| crystal | case | functional | remark | surface segregation energy of an interstitial solute from bulk Al₃Sc onto the Al₃Sc fracture surface (< 0 when bound) [eV] |
|---|---|---|---|---|
| interstitial B at the coincidence interface of Al3Sc(111) with Si-terminated 3C-SiC(111) | one solute atom per 1.16 nm², matched at 4:13 surface cells, rotated by 13.9°, SiC strained by 4.1% and 4.1% | r2SCAN | not checked against measurements; an idealized interface, with no sites tried inside the SiC; the conductor would break within itself first | -0.96 |